We ran GGA-PBEsol on N substituting for O in FeMoO4 [F-43m] (1 in 16) and found that its cell length a is 8.432 angstrom, its avg. dopant–NN distance (2 neighbors) is 1.783 angstrom and its ΔV_atom/V_atom is -0.154 %.

We ran r²SCAN on the (0001) surface of Fr3As [P63/mmc] (17.0 Å film) and found that its surface energy is 0.15 J m⁻².